Computed values

Q: What does DD-PBE0 on HSE06 geometries give for the P-P pair (P_In–P_In) in ZB indium phosphide (charge -1, spin 1/2, about C1 symmetry, nucleus: In with 4 P at 2.55 to 2.58 Å, 3.83 Å from the atom with the most spin) (remark: this charge is never the stable one; the isotropic part lacks core polarization)?
A: The isotropic hyperfine coupling constant a_iso for ¹¹⁵In is 187 MHz and the anisotropic ¹¹⁵In hyperfine interaction constant b (A∥ = a + 2b) is 5.43 MHz.